DFT results

Within GGA-PBEsol, Ni2GaAl [Fm-3m] is found to have a density of states within about 0.2 eV of the Fermi energy of 0.419 states/eV per atom, a Fermi-surface average of vF of 7.224 10⁵ m/s, a Voigt–Reuss–Hill shear modulus of 62.30 GPa, an E_VRH of 167.2 GPa, an elastic stiffness coefficient c11 of 208.3 GPa and an elastic stiffness coefficient c12 of 160.7 GPa.
MgCd2HgS4 [I-42m] was studied in HSE06, where its theoretical Eg equals 2.20 eV.
YCuZn [Cmcm] (using the YPdZn cell parameters) was studied in HSE06, where its density of states within about 0.2 eV of the Fermi energy equals 0.506 states/eV per atom.
Within MACE-MPA-0 (machine-learned potential), CaInAlGe2 [P3m1] is found to have a ΔEf of -0.29 eV per atom.
Within rVV10, HfSn3S3Se5 [P3m1] ([11-20] axis strained uniaxially by +1.5%) is found to have a V/N of 25.7 Å3/atom.
Within SevenNet-0 (machine-learned potential), o-MAX TiMo2AlC2 is found to have a V/N of 12.3 Å3/atom.
Within HSE06, V2RhGa [P4/mmm] (remark: doubtful) is found to have a Fermi-surface average of vF of 4.089 10⁵ m/s.
Within mBEEF, Mg2Ta2Ti [I4/mmm] is found to have a density of states within about 0.2 eV of the Fermi energy of 0.860 states/eV per atom.
Within HSE06, Sc4AsSe3 [Cmmm] (under biaxial strain of +1% in the (001) plane) (remark: without LO-TO splitting) is found to have a highest phonon wavenumber at q = 0 (without LO–TO splitting) of 269 cm^-1.
YCu2Si2 [I4/mmm] was studied in GGA-PBEsol (remark: without LO-TO splitting), where its highest phonon wavenumber at q = 0 (without LO–TO splitting) equals 457 cm^-1.
Within r2SCAN+rVV10, Ni2PdSi2 [P4/mbm] is found to have a theoretical Eg of 0.00 eV.
Within PET-OMat-S (machine-learned potential), ScRu3B2 [P6/mmm] (remark: without LO-TO splitting) is found to have a highest phonon wavenumber at q = 0 (without LO–TO splitting) of 659 cm^-1.